DFT results

Within r2SCAN+rVV10, TaS5 (space group P21/m) is found to have a modulus of elasticity in shear of 18 GPa and an E of 46 GPa.

Gd2SiO5 (space group P21/c, No. 14) was studied in r2SCAN+rVV10, where its modulus of elasticity in shear equals 64 GPa and its E equals 167 GPa.

Within r²SCAN, Sr2HfS4 (space group Pbam, No. 55) is found to have a modulus of elasticity in shear of 31 GPa and an E of 80 GPa.

Within r²SCAN, Sc2HfS4 (space group Cmmm, No. 65) is found to have a modulus of elasticity in shear of 55 GPa and an E of 134 GPa.

Y3AlO6 (space group R-3, No. 148) was studied in r2SCAN+rVV10, where its modulus of elasticity in shear equals 70 GPa and its E equals 184 GPa.

Within r2SCAN+rVV10, CdZnPb2As4 (space group I-4, No. 82) is found to have a modulus of elasticity in shear of 24 GPa and an E of 63 GPa.

Within r2SCAN+rVV10, La4Sn3 (space group I-43d, No. 220) is found to have a modulus of elasticity in shear of 30 GPa and an E of 75 GPa.

La2Pt3GaSi4 (space group Ibam, No. 72) was studied in r²SCAN, where its modulus of elasticity in shear equals 66 GPa and its E equals 170 GPa.

Within r²SCAN, MgCo4B4 (space group P42/nmc, No. 137) is found to have a modulus of elasticity in shear of 101 GPa and an E of 266 GPa.

Within r2SCAN+rVV10, CsBiCdTe3 (space group Cmcm, No. 63) is found to have a modulus of elasticity in shear of 14 GPa and an E of 34 GPa.

Within r2SCAN+rVV10, BaZn(CO3)2 (space group R-3, No. 148) is found to have a modulus of elasticity in shear of 27 GPa and an E of 74 GPa.

Within r2SCAN+rVV10, Ag2HgSiTe3S (space group Cm, No. 8) is found to have a modulus of elasticity in shear of 12 GPa and an E of 32 GPa.

Within r²SCAN, Sc2TeS (space group R3m) is found to have a modulus of elasticity in shear of 55 GPa and an E of 137 GPa.

Within r²SCAN, U2O5 (space group Pbam, No. 55) is found to have a modulus of elasticity in shear of 63 GPa and an E of 168 GPa.

Within GGA-PBEsol, lautite (CuAsS) (space group Pnma) is found to have a modulus of elasticity in shear of 32 GPa and an E of 86 GPa.

Within r²SCAN, michenerite (BiPdTe) is found to have a modulus of elasticity in shear of 31 GPa and an E of 82 GPa.